DFT results

Al0.67Sc0.33N (wurtzite), Y content 16.7% of cation sites, (0001) film, biaxial strain ε = +1%, one Al24Sc16Y8N48 quasirandom cell, lowest-lying unconstrained +P to −P path found, 48 f.u. by HSE06 on r²SCAN+rVV10 geometries => computed bandgap (at the transition state) 3.17 eV
layered hexagonal (held flat) GaN with Ca on 8.33% of the cation sites and Nb on 4.17% of the cation sites, stress-free, one quasi-random Ga42Ca4Nb2N48 cell by HSE06 on r²SCAN+rVV10 geometries (remark: this method missed its lab check) => computed bandgap (counting any defect levels) 2.52 eV
wurtzite Zn0.67Mg0.33O with La on 4.17% of the cation sites and compensating vacancies on 2.08% of the cation sites, stress-free, one quasi-random Zn29Mg16La2O48 cell by HSE06 hybrid DFT (remark: this method missed its lab check) => computed bandgap (counting any defect levels) 3.17 eV
tetragonal (P42/nmc) Hf0.5Zr0.5O2 with Sr on 6.25% of the cation sites and Nb on 12.5% of the cation sites, stress-free, one quasi-random Hf13Zr13Nb4Sr2O64 cell by HSE06 on r²SCAN+rVV10 geometries (remark: not checked against measurements; the tetragonal cell is distorted, and is tetragonal only on average) => computed bandgap (counting any defect levels) 4.79 eV
tetragonal (P42/nmc) HfO2 with Al on 12.5% of the cation sites and Mo on 6.25% of the cation sites, stress-free, one quasi-random Hf26Al4Mo2O64 cell by HSE06 hybrid DFT (remark: not checked against measurements; the tetragonal cell is distorted, and is tetragonal only on average) => computed bandgap (counting any defect levels) 3.65 eV
calcium and tantalum co-doped tetragonal-phase Hf0.5Zr0.5O2 (P42/nmc), at 6.25% and 12.5% of cation sites, respectively, 0 GPa, Hf13Zr13Ta4Ca2O64 quasirandom supercell, single configuration by HSE06 hybrid DFT (remark: not checked against measurements; the tetragonal cell is distorted, and is tetragonal only on average) => computed bandgap (counting any defect levels) 5.57 eV
perovskite SrZrO3 with 1 Sr vacancy and 1 O vacancy in 8 formula units, lowest arrangement found, stress-free, space group Pm by DD-PBE0 on r²SCAN+rVV10 geometries (remark: not checked against measurements) => computed bandgap 4.97 eV
boron and gadolinium co-doped AlN, hexagonal BN-like polymorph with planarity enforced, 12.5% and 12.5% of cation sites respectively, 0 GPa, Al36B6Gd6N48 quasirandom supercell, single configuration by r2SCAN meta-GGA (remark: the same calculation in HSE06 missed its lab check; 4f levels left out) => computed bandgap (counting any defect levels) 2.55 eV